DFT results

WC gives SrPbAlTaO6 in F-43m (remark: doubtful: it includes the strain energy of another functional's geometry) a ΔH_mix relative to Sr2AlTaO6 (Fm-3m) and Pb2AlTaO6 (Fm-3m) of -0.470 meV atom⁻¹.